According to GGA-PBEsol, the band of the Hf-S stretch of SH bonded to Hf (mixed with the torsion of SH bonded to Hf; one mode per cell) at the reacting site after the step O-HfBr3* + H2S → O-HfBr2(SH)* + HBr (earlier: HfBr4 binds at O-H and loses Br as HBr) on α-cristobalite SiO2(101) with 4.9 single silanols per nm² (1.6 nm² cell) (remark: the product may have lower forms) has a mean length of the stretching bonds of 2.463 Å.
According to rev-vdW-DF2, the band of the symmetric Si-C stretch of CH3 bonded to Si (one mode per cell) at the reacting site after the step SiMe2(NMe2)2 → SiMe2(NMe2)* + NMe2* on adsorbate-free (1̄11) face of monoclinic-phase HfO₂ (1.3 nm² cell) (remark: the product may have lower forms) has a mean length of the stretching bonds of 1.860 Å.
At the rev-vdW-DF2 level, the band of the Si-N stretch of NH2 bonded to Si (4 modes per cell) at the reacting site before the step N-H* + HfCl4 → N-HfCl3* + HCl on 2×1-reconstructed (100) face of silicon with each row consisting of identically oriented NH₂–Si–Si–H dimers (1.2 nm² cell) shows a mean length of the stretching bonds of 1.758 Å.